Computed values

Q: What does derived from G0W0@HSE06 give for Cs8CrAs14O4 (space group C2) (start: HSE06)?
A: The E_g(G0W0) − E_g(HSE06) is 1.08 eV.